crystal, case, functional, remark, "energy to release F to an interstitial site 6.3 Å into amorphous InGaZnO₄, Fermi level at mid-gap of amorphous InGaZnO₄ [eV]"
substitutional Al on an Ga site with added F near the amorphous Al₂O₃/amorphous InGaZnO₄ interface, at a depth of 2.2 Å in amorphous InGaZnO₄ from interface 1, HSE, one site in one model; includes a wider rearrangement of the stack; an unsure charge correction; not checked against measurements, 0.15